formula, space group, system, method, remark, substitution energy [eV]
ZrIBr₂, "Amm2, orthorhombic", "Te on the Br site (site 1 of 3), on 1 of 16 sublattice sites", r2SCAN+rVV10, -, 1.19
Ta4Ir5, I4/mmm, "Cu substituting for Ir (next to 6 Ir and 6 Ta), 1 in 15", optPBE-vdW, doubtful: it includes the strain energy of another functional's geometry, 1.59
Ca₂InGaN₂, "P4mm, tetragonal", "Y on the Ca site (site 1 of 2), on 1 of 8 sublattice sites", HSE, -, -1.87
Ba₃Mg₂Al₇, "C2/m, monoclinic", "Cd on the Mg site, on 1 of 6 sublattice sites", MACE-MPA-0 (machine-learned potential), -, 0.00
Ta₂Ru₃Pd₃, "Pmmm, orthorhombic", "Pt on the Pd site (next to 2 Pd, 6 Ru and 4 Ta), on 1 of 12 sublattice sites", r2SCAN+rVV10, -, -0.77
Nb3N, Pnma, "Hf substituting for Nb (14-fold site), 1 in 24", N12, doubtful: it includes the strain energy of another functional's geometry, -0.37
linzhiite (FeSi₂), -, "Ca on the Fe site, on 1 of 8 sublattice sites", MACE-MPA-0 (machine-learned potential), -, 4.61
Nb₃B₂, "P4/mbm, tetragonal", "Ge on the Nb site (6-fold site), on 1 of 18 sublattice sites", r2SCAN+D3(BJ)-ATM, doubtful: it includes the strain energy of another functional's geometry, 3.74
SrAgCu₂Sb₂, "P-3m1, trigonal", "K on the Sr site, on 1 of 4 sublattice sites", SG4, -, 1.55
ordered RuGe₀.₂₅Si₀.₇₅, "P4/mmm, tetragonal", "As on the Ge site, on 1 of 4 sublattice sites", r2SCAN+SOC, -, 0.75
In4PAsSb2, Amm2, "Te substituting for As, 1 in 4", PBEsol+D3(BJ), doubtful: it includes the strain energy of another functional's geometry, 0.22
Ruddlesden–Popper Ba₃Sn₂O₇, -, "Pb on the Sn site, on 1 of 4 sublattice sites", r2SCAN+rVV10, doubtful: it includes the strain energy of another functional's geometry, 2.94
Sc2Rh5ZnB2, P4/mbm, "Se substituting for B, 1 in 8", r2SCAN+SOC, doubtful: it includes the strain energy of another functional's geometry, 1.79
B2 PdAl, Pm-3m, "Ga substituting for Al, 1 in 16", r2SCAN+rVV10, doubtful: it includes the strain energy of another functional's geometry, 0.65
WTi₂SiC₄, "P3m1, trigonal", "Mo on the W site, on 1 of 4 sublattice sites", MS-B86bl, doubtful: it includes the strain energy of another functional's geometry, -0.14
Mo₃P, "C2, monoclinic", "S on the P site, on 1 of 8 sublattice sites", PET-MAD-S 1.6 (machine-learned potential), -, 0.83
cinnabar-type HgSe, -, "C on the Se site, on 1 of 12 sublattice sites", HSE06+D3(BJ), doubtful: it includes the strain energy of another functional's geometry, 6.40
ZrPtS₂Se₂, "P-3m1, trigonal", "Bi on the Se site, on 1 of 8 sublattice sites", SevenNet-0 (machine-learned potential), doubtful: it includes the strain energy of another functional's geometry, -0.14
alpha-Cu₃V₂O₈, "P-1, triclinic", "Al on the Cu site (4-fold site), on 1 of 6 sublattice sites", GAM, doubtful: it includes the strain energy of another functional's geometry, -4.24
NbNiB, "P-62m, hexagonal", "Ti on the Nb site, on 1 of 9 sublattice sites", r²SCAN, -, -0.34
Mg6PtIn2, P31m, "Cd substituting for In, 1 in 12", r²SCAN, -, 0.20
Fe₄Pt, "I4/m, tetragonal", "Ga on the Pt site, on 1 of 5 sublattice sites", MACE-MPA-0 (machine-learned potential), -, -0.06
Ca₂GeSiN₄, "I-4, tetragonal", "Ga on the Si site, on 1 of 4 sublattice sites", GGA-PBEsol, -, 3.85
InAsS, P21/m, "P substituting for As, 1 in 8", r2SCAN-L, doubtful: it includes the strain energy of another functional's geometry, 0.20
K₂NaIrH₆, "Fm-3m, cubic", "Pt on the Ir site, on 1 of 4 sublattice sites", MS2, doubtful: it includes the strain energy of another functional's geometry, 0.91
Ca2Pt3Cu, R-3m, "Mn substituting for Cu, 1 in 4", HSE, -, -0.55
Y₄HfN₅, "I4/m, tetragonal", "P on the N site (next to 2 Hf and 4 Y), on 1 of 15 sublattice sites", GGA-PBEsol, -, 2.30
Ta4V2Si5, C2/c, "As substituting for Si (next to 3 Si, 5 Ta and 2 V), 1 in 20", HSE, -, 0.56
V3Pd2, I4/mmm, "Ti substituting for V (13-fold site), 1 in 15", r2SCAN+SOC, doubtful: it includes the strain energy of another functional's geometry, -0.44
Al₂SiSe, "I-42d, tetragonal", "Ge on the Si site, on 1 of 8 sublattice sites", r2SCAN+SOC, -, -0.27
MgPb₂Se₃, "P-3m1, trigonal", "I on the Se site (next to 6 Pb), on 1 of 12 sublattice sites", HSE, doubtful: it includes the strain energy of another functional's geometry, 1.37
NbRuCo₄, "F-43m, cubic", "Ta on the Nb site, on 1 of 4 sublattice sites", HSE, doubtful: it includes the strain energy of another functional's geometry, -0.13